Simulation summary

| Formula | Space group | System | Method | Remark | Work function Φ [eV] |
|---|---|---|---|---|---|
| Ir₂TaScCa | - | (100)-oriented film, around 9 angstroms thick, outermost iridium swapped out for copper | DFT (PBEsol) | - | 3.28 |
| WRh5 | P-62m | (10-10) surface, 4.1 Å film | r2SCAN meta-GGA | - | 4.28 |
| orthorhombic In₂IrO₆(100) slab | No. 58 | 10.0 Å thick | HSE06 hybrid DFT | - | 7.03 |
| tetragonal Ir₂LaGe₂(100) slab | No. 129 | 8.5 Å thick | optB88-vdW | - | 4.18 |
| orthorhombic BiCu | No. 51 | free-standing 2D crystal, layer count 2 | rVV10 | doubtful | 4.02 |
| monoclinic Fe₂NiSe₄(110) slab | No. 12 | 9.9 Å thick | BEEF-vdW | doubtful | 5.38 |
| WRuCu2Al6 | Amm2 | (010) surface, 4.3 Å film | SOGGA | - | 4.27 |
| monoclinic NiPS(100) slab | No. 14 | 11.0 Å thick | DFT (PBEsol) | - | 5.03 |
| CuInSn | F-43m | (110) surface, 13.4 Å film | HSE06 hybrid DFT | - | 4.26 |
| Mn2GaGe | I4mm | (100) surface, 4.1 Å film | DFT (PBEsol) | doubtful | 4.26 |
| MoReS2Te2 | Imm2 | (110) surface, 5.0 Å film | vdW-DF-cx | - | 4.64 |
| hexagonal ZnPtBa(11-20) slab | No. 187 | 17.5 Å thick | MS1 | - | 2.71 |
| orthorhombic HfSe₅ | No. 63 | free-standing 2D crystal, layer count 2 | BEEF-vdW | - | 5.31 |
| tetragonal ScYAs(100) slab | No. 129 | 6.1 Å thick | r2SCAN meta-GGA | - | 3.44 |
| TaW6 | - | (10-10) film, about 10 Å thick ({541} on the underlying cubic axes), with Mo for the outermost W | HISS | - | 4.59 |
| ReCsCl₆ | - | (11-20)-oriented film, approximately 14 Å thick, indexed in the unit cell of the ordered structure | r2SCAN meta-GGA | - | 6.46 |
| IrY₂Ge | - | (010)-oriented film, thickness ≈ 8 Å, indices referred to the ordered cell, Co substituted for the outermost Ir | DFT (PBEsol) | - | 3.49 |
| Ca3AgIn2 | P4/mmm | (110) surface, 5.2 Å film | r2SCAN meta-GGA | doubtful | 2.95 |
| ScNi2B2C | I4/mmm | (100) surface, 10.0 Å film | HSE06 hybrid DFT | - | 4.30 |
| tetragonal RhMo₂V₃(110) slab | No. 123 | 8.6 Å thick | SG4 | - | 4.62 |
| cubic ordered W₀.₅Mo₀.₅(111) slab | No. 227 | 10.9 Å thick | TM | - | 4.19 |
| La₄GeSb | - | (001)-oriented film, approximately 9 Å thick, indexed in the unit cell of the ordered structure | DFT (PBEsol) | - | 3.55 |
| TaCo5 | Cmmm | (100) surface, 5.3 Å film | HSE06 hybrid DFT | - | 4.22 |
| α-ruthenium triiodide | No. 148 | free-standing 2D crystal, 1 monolayer | DFT-LDA | - | 5.40 |
| monoclinic Sn₃RhCa₃(110) slab | No. 12 | 8.4 Å thick | vdW-DF3-opt1 | - | 2.73 |
| Nb2Se | C2/m | (100) surface, 6.9 Å film | MS0 | - | 3.74 |
| Y3C2 | - | (11-20) film, about 7 Å thick, with Lu for the outermost Y | HISS+SOC | doubtful: this k-mesh is coarse for a metal | 2.67 |
| tetragonal VWO₄(110) slab | No. 109 | 9.4 Å thick | DFT (PBEsol) | - | 5.20 |
| hexagonal Zn₆Mg₆Ca(10-11) slab | No. 191 | 4.2 Å thick | optB88-vdW | - | 3.01 |
| Hf2GaN | P63/mmc | (10-10) surface, 8.3 Å film | rev-vdW-DF2 | - | 4.12 |
| monoclinic Cr₂Zr₃N₅(100) slab | No. 12 | 13.1 Å thick | DFT (PBEsol) | - | 4.44 |
| hexagonal GaZn₂Rh(0001) slab | No. 194 | 11.9 Å thick | TM | - | 4.26 |